At the r2SCAN meta-GGA level, O migration by the interstitial mechanism in VSi2 [P6222] (remark: not checked against measurements; a lower path may have been missed; by separate channels that join only at a higher energy) shows a migration barrier for diffusion within the (001) plane (without zero-point energy) of 0.42 eV and a migration barrier for diffusion within the (001) plane (with zero-point energy) of 0.39 eV. According to r2SCAN meta-GGA, C migration by the interstitial mechanism in TiAlN2 [I41/amd] (at rest C takes a site of N and pushes that atom out) (remark: not checked against measurements; by separate channels that join only at a higher energy) has a migration barrier for diffusion within the (001) plane (without zero-point energy) of 1.98 eV and a migration barrier for diffusion within the (001) plane (with zero-point energy) of 1.92 eV. According to r2SCAN meta-GGA, interstitial sulfur diffusion in Ru [P6$_{3}$/mmc, hexagonal] (remark: not checked against measurements; the small cell strains the interstitial, raising its energy; the small cell strains the saddle, raising its energy) has a migration barrier for diffusion within the (001) plane (without zero-point energy) of 0.90 eV and a migration barrier for diffusion within the (001) plane (with zero-point energy) of 0.88 eV. According to r2SCAN+rVV10 on rescaled r2SCAN geometries, interstitial bromine diffusion in Ni$_{2}$Al$_{3}$ [P$\bar{3}$m1, trigonal] (in its equilibrium configuration Br kicks out a host Ni atom and occupies its site) (remark: not checked against measurements; the lowest interstitial has a host atom off its site, which may take a high barrier to reach; reaching this path from the most stable site may cost more) has a migration barrier for diffusion within the (001) plane (without zero-point energy) of 1.01 eV and a migration barrier for diffusion within the (001) plane (with zero-point energy from r2SCAN) of 0.99 eV. According to PBEsol on rescaled r2SCAN geometries, interstitial hydrogen diffusion in Nb$_{4}$N$_{3}$ [I4/mmm, tetragonal] (remark: not checked against measurements; a lower path may have been missed) has a migration barrier for diffusion within the (001) plane (without zero-point energy) of 3.45 eV and a migration barrier for diffusion within the (001) plane (with zero-point energy from r2SCAN) of 3.57 eV. According to RPBE on rescaled r2SCAN geometries, interstitial fluorine diffusion in TaB$_{2}$ [P6/mmm, hexagonal] (remark: not checked against measurements; the real crystal is probably full of vacancies, unlike this ideal one) has a migration barrier for diffusion within the (001) plane (without zero-point energy) of 0.34 eV and a migration barrier for diffusion within the (001) plane (with zero-point energy from r2SCAN) of 0.32 eV. At the r2SCAN+rVV10 on rescaled r2SCAN geometries level, B migration by the interstitial mechanism in NbSi2 [P6222] (remark: not checked against measurements; by separate channels that join only at a higher energy) shows a migration barrier for diffusion within the (001) plane (without zero-point energy) of 2.25 eV and a migration barrier for diffusion within the (001) plane (with zero-point energy from r2SCAN) of 2.22 eV. According to r2SCAN meta-GGA, interstitial sulfur diffusion in NbAl$_{3}$ [I4/mmm, tetragonal] (remark: not checked against measurements; reaching this path from the most stable site may cost more) has a migration barrier for diffusion within the (001) plane (without zero-point energy) of 1.04 eV and a migration barrier for diffusion within the (001) plane (with zero-point energy) of 1.02 eV. At the r2SCAN+rVV10 on rescaled r2SCAN geometries level, interstitial fluorine diffusion in WSi$_{2}$ [I4/mmm, tetragonal] (remark: not checked against measurements) shows a migration barrier for diffusion within the (001) plane (without zero-point energy) of 0.40 eV and a migration barrier for diffusion within the (001) plane (with zero-point energy from r2SCAN) of 0.38 eV.